DFT results

Within DFT (r2SCAN), Sc5TiNi6 [Immm, #71] is found to have a theoretical VBM–CBM gap of 0.00 eV. Within r2SCAN+U, FeAl2SnO6 [P1, #1] is found to have an average volume per atom of 9.9 Å³ per atom.